First-principles data

Q: What does BEEF-vdW on rev-vdW-DF2 geometries give for an ordered monolayer of the phosphonic acid C6H7O3P (R-PO(OH)2 → RPO3H* + ½ H2, R = phenyl) on clean Ta-terminated θ-TaN(0001) (remark: this kind of calculation missed its lab check; at one density or more, a packing with broken molecules is lower, so the layer may not last; at one density or more, not every molecule is bonded to the surface; at one density or more, a ring has leant over, and binds through its carbons; at one density or more, a proton has passed between the heads, so the equation gives their average form; at one density or more, a packing that reacted further is lower, so the layer may not last)?
A: The molecular areal density of lowest energy per molecule (candidates 3.36, 3.84 and 4.48) is 3.84 molecules/nm².

Q: What does r2SCAN+rVV10 on rev-vdW-DF2 geometries give for an ordered monolayer of the carboxylic acid C3H6O2 (R-COOH → RCOO* + ½ H2, R = ethyl) on bare (111)-oriented rhodium surface (remark: this kind of calculation missed its lab check)?
A: The molecular areal density of lowest energy per molecule (candidates 4.02, 4.6 and 5.36) is 4.60 molecules/nm².

Task: estimate the optB88-vdW on rev-vdW-DF2 geometries result for an ordered monolayer of the sulfonic acid C18H38O3S (R-SO3H → RSO3* + H*, R = octadecyl, H* on a surface anion) on bare hexagonal La2O3(0001) (remark: this kind of calculation missed its lab check; at one density or more, includes a rearrangement of the surface).
Answer: molecular areal density of lowest energy per molecule (candidates 2.99, 3.74 and 4.99) 2.99 molecules/nm²

Q: What does rev-vdW-DF2 give for an ordered monolayer of the phosphonic acid C8H19O3P (R-PO(OH)2 → RPO3H* + H*, R = octyl, H* on a surface anion) on bare α-Al2O3(1-102) (remark: this kind of calculation missed its lab check; at one density or more, protons moved, so the layer isn't quite the equation's product)?
A: The surface density that minimises the energy per molecule, of the two values 2.74 and 4.11 is 4.11 molecules/nm².

Task: estimate the rev-vdW-DF2 result for an ordered monolayer of the thiol C18H38S (R-SH → RS* + ½ H2, R = octadecyl) on bare (0001)-oriented titanium surface (remark: this kind of calculation missed its lab check; r2SCAN+rVV10's magnetism here may be an artefact; at one density or more, without spin, though the layer may be magnetic).
Answer: molecular areal density of lowest energy per molecule (candidates 3.85, 4.49 and 5.39) 3.85 molecules/nm²

Task: estimate the BEEF-vdW on rev-vdW-DF2 geometries result for an ordered monolayer of the alkyne C8H6 (R-C≡CH → RCC* + ½ H2, R = phenyl) on bare (111)-oriented gold surface (remark: this kind of calculation missed its lab check; without the herringbone reconstruction).
Answer: molecular areal density of lowest energy per molecule (candidates 3.43, 3.92 and 4.58) 4.58 molecules/nm²

Q: What does BEEF-vdW on rev-vdW-DF2 geometries give for an ordered monolayer of the thiol C12H10S (R-SH → RS* + ½ H2, R = biphenyl-4-yl) on bare (110)-oriented tantalum surface (remark: this kind of calculation missed its lab check; at one density or more, a packing with broken molecules is lower, so the layer may not last)?
A: The molecular areal density of lowest energy per molecule (candidates 3.72, 4.35 and 5.21) is 3.72 molecules/nm².

Q: What does r2SCAN+rVV10 on rev-vdW-DF2 geometries give for an ordered monolayer of the carboxylic acid C5H10O2 (R-COOH → RCOO* + ½ H2, R = butyl) on clean RuAl(110) surface (remark: this kind of calculation missed its lab check; r2SCAN+rVV10's magnetism here may be an artefact)?
A: The molecular areal density of lowest energy per molecule (candidates 3.19, 3.99 and 5.32) is 3.19 molecules/nm².

Q: What does r2SCAN+rVV10 on rev-vdW-DF2 geometries give for an ordered monolayer of the phosphonic acid C12H27O3P (R-PO(OH)2 → RPO3H* + ½ H2, R = dodecyl) on bare NiAl(110) (remark: this kind of calculation missed its lab check)?
A: The surface density that minimises the energy per molecule, of the two values 3.46 and 4.33 is 4.33 molecules/nm².

Q: What does optB88-vdW on rev-vdW-DF2 geometries give for an ordered monolayer of the alcohol C8H18O (R-OH → RO* + ½ H2, R = octyl) on clean TiN(100) surface (remark: this kind of calculation missed its lab check)?
A: The molecular areal density of lowest energy per molecule (candidates 3.2, 3.74 and 4.48) is 3.74 molecules/nm².

Task: estimate the rev-vdW-DF2 result for an ordered monolayer of the amine C4H11N (R-NH2 → RNH2*, R = butyl) on bare tetragonal SrTiO3(001), TiO2-ended (remark: this kind of calculation missed its lab check).
Answer: surface density that minimises the energy per molecule, of the two values 3.3 and 4.95 3.30 molecules/nm²

Task: estimate the rev-vdW-DF2 result for an ordered monolayer of the phosphonic acid C7H9O3P (R-PO(OH)2 → RPO3H* + ½ H2, R = benzyl) on bare (111)-oriented nickel surface (remark: this kind of calculation missed its lab check).
Answer: molecular areal density of lowest energy per molecule (candidates 3.21, 3.85 and 4.81) 3.21 molecules/nm²